| Formula | System | Functional | Remark | Initial-state contribution to the Zn 1s binding energy shift from the average over Zn atoms in the defect-free film [eV] | Initial-state Zn 1s core-level binding energy shift relative to the same atom in the defect-free structure [eV] |
|---|---|---|---|---|---|
| amorphous In-Zn oxide (In:Zn = 1:5) | Zn atom (bonded to 4 O; 2.74 Å from the defect) at interstitial H (charge +1; as a hydroxyl; nearest metals Zn at 2.4 Å, Zn at 2.4 Å, Zn at 2.6 Å, Zn at 2.7 Å and Zn at 2.7 Å) | r2SCAN meta-GGA | not checked against measurements; a learned potential made the glass; without the cell's charged background, about 0.2 eV higher per unit of positive charge; with the core hole its sign may differ | 0.00 | 0.18 |
| amorphous Ga-Zn oxide (Ga:Zn = 1:2) | Zn atom (bonded to 4 O; 2.51 Å from the defect) at interstitial H (charge +1; as a hydroxyl; nearest metals Ga at 2.4 Å, Zn at 2.5 Å, Zn at 2.6 Å, Ga at 2.8 Å and Zn at 3.1 Å) | r2SCAN meta-GGA | not checked against measurements; a learned potential made the glass; without the cell's charged background, about 0.2 eV higher per unit of positive charge; with the core hole its sign may differ | 0.53 | 0.47 |
| a-InZnO (In:Zn = 1:1) | Zn atom (bonded to 4 O; 2.42 Å from the defect) at an O vacancy holding one H (charge +1; as H on metal; the missing O was bonded to 1 In and 3 Zn; nearest metals Zn at 1.7 Å, In at 2.2 Å, Zn at 2.4 Å, Zn at 2.5 Å and In at 3.3 Å) | r2SCAN meta-GGA | not checked against measurements; a learned potential made the glass; without the cell's charged background, about 0.2 eV higher per unit of positive charge; with the core hole its sign may differ | 0.13 | -0.05 |
| amorphous InGaZnO4 | Zn atom (bonded to 4 O; 3.85 Å from the defect) at an O vacancy holding two H (charge 0; as two H on metals; the missing O was bonded to 2 In, 1 Ga and 1 Zn; nearest metals In at 2.1 Å, Zn at 2.2 Å, Ga at 2.3 Å, In at 2.6 Å and Zn at 3.0 Å) | r2SCAN meta-GGA | not checked against measurements; a learned potential made the glass; with the core hole its sign may differ | -0.17 | -0.28 |
| In-Ga-Zn oxide (amorphous, 2:1:3 metal atomic ratio) | Zn atom (bonded to 5 O; to 4 O without the defect; 3.82 Å from the defect) at an O vacancy (charge 0; the missing O was bonded to 1 In, 1 Ga and 2 Zn; nearest metals Zn at 1.7 Å, In at 1.7 Å, Ga at 2.0 Å, Zn at 2.4 Å and Zn at 3.5 Å) | r2SCAN meta-GGA | not checked against measurements; a learned potential made the glass; it may ionize in a larger cell; includes a lasting rearrangement of the glass; with the core hole its sign may differ | -0.45 | -0.48 |
| In-Ga-Zn oxide (amorphous, 3:1:2 metal atomic ratio) | Zn atom (bonded to 4 O; 3.21 Å from the defect) at an O vacancy holding one H (charge +1; as H on metal; the missing O was bonded to 2 In and 1 Ga; nearest metals Ga at 1.8 Å, In at 2.2 Å, In at 2.4 Å, Ga at 3.4 Å and Zn at 3.5 Å) | r2SCAN meta-GGA | not checked against measurements; a learned potential made the glass; without the cell's charged background, about 0.2 eV higher per unit of positive charge; with the core hole its sign may differ | 0.37 | 0.11 |
| In-Ga-Zn oxide (amorphous, 2:1:1 metal atomic ratio) | Zn atom (bonded to 3 O; 2.55 Å from the defect) at interstitial H (charge -1; as a hydroxyl; nearest metals Ga at 2.4 Å, Zn at 2.5 Å, In at 2.6 Å, Zn at 2.7 Å and Ga at 3.1 Å) | r2SCAN meta-GGA | not checked against measurements; a learned potential made the glass; metals trap two of the electrons, and in HSE06 such forms are almost never as stable as charge +1; includes a lasting rearrangement of the glass; without the cell's charged background, about 0.2 eV higher per unit of positive charge; with the core hole its sign may differ | 1.10 | 0.68 |
| a-GaZnO (Ga:Zn = 1:1) | Zn atom (bonded to 5 O; 3.93 Å from the defect) at an O vacancy (charge +2; the missing O was bonded to 2 Ga and 1 Zn; nearest metals Zn at 2.7 Å, Ga at 2.7 Å, Ga at 3.1 Å, Zn at 3.7 Å and Ga at 3.8 Å) | r2SCAN meta-GGA | not checked against measurements; a learned potential made the glass; without the cell's charged background, about 0.2 eV higher per unit of positive charge; with the core hole its sign may differ | -0.31 | -0.13 |
| amorphous In-Ga-Zn oxide (In:Ga:Zn = 5:1:6) | Zn atom (bonded to 4 O; to 5 O without the defect; 3.97 Å from the defect) at an O vacancy holding one H (charge +1; as H on metal; the missing O was bonded to 1 In, 1 Ga and 2 Zn; nearest metals Zn at 1.9 Å, In at 2.0 Å, Ga at 2.9 Å, Zn at 3.5 Å and Zn at 3.6 Å) | r2SCAN meta-GGA | not checked against measurements; a learned potential made the glass; includes a lasting rearrangement of the glass; without the cell's charged background, about 0.2 eV higher per unit of positive charge; with the core hole its sign may differ | 0.72 | 0.42 |
| In-Ga-Zn oxide (amorphous, 4:2:3 metal atomic ratio) | Zn atom (bonded to 4 O; 3.99 Å from the defect) at interstitial H (charge +1; as a hydroxyl; nearest metals Ga at 2.4 Å, In at 2.7 Å, Ga at 2.8 Å, In at 2.8 Å and In at 2.8 Å) | r2SCAN meta-GGA | not checked against measurements; a learned potential made the glass; without the cell's charged background, about 0.2 eV higher per unit of positive charge; with the core hole its sign may differ | 0.10 | -0.09 |
| amorphous In-Ga-Zn oxide (In:Ga:Zn = 1:1:4) | Zn atom (bonded to 5 O; 2.80 Å from the defect) at interstitial H (charge -1; as a hydroxyl; nearest metals Ga at 2.5 Å, In at 2.5 Å, In at 2.6 Å, In at 2.7 Å and Zn at 2.8 Å) | r2SCAN meta-GGA | not checked against measurements; a learned potential made the glass; it may ionize in a larger cell; metals trap two of the electrons, and in HSE06 such forms are almost never as stable as charge +1; includes a lasting rearrangement of the glass; without the cell's charged background, about 0.2 eV higher per unit of positive charge; with the core hole its sign may differ | -0.27 | -0.16 |
| In-Ga-Zn oxide (amorphous, 1:1:2 metal atomic ratio) | Zn atom (bonded to 4 O; 3.14 Å from the defect) at interstitial H (charge +1; as a hydroxyl; nearest metals Ga at 2.4 Å, Ga at 2.6 Å, In at 2.8 Å, Zn at 3.1 Å and In at 3.3 Å) | r2SCAN meta-GGA | not checked against measurements; a learned potential made the glass; without the cell's charged background, about 0.2 eV higher per unit of positive charge; with the core hole its sign may differ | 0.23 | 0.10 |